NiCoFeMn (space group R3m), ε$_{biax}$ = +4.5% in the (0001) plane, all other strains zero by PBEsol → density of states within about 0.2 eV of the Fermi level 1.458 states/eV per atom, mean Fermi velocity 2.342 10⁵ m/s, spin polarisation near the Fermi level -19.49 %, largest spin moment on one atom 2.463 μB, energy relative to the unstrained cell 64.12 meV/atom, mean in-plane stress, positive in tension 19.71 GPa
Ca4Cu4TeSSe4 (space group P-1) by r2SCAN → density 4.691 g/cm³, mean distance to the nearest neighbour 2.539 Å, lattice constant a 5.891 Å, lattice constant b 7.240 Å, lattice constant c 8.406 Å, mean distance from the Ca site to its first shell of neighbours 3.146 Å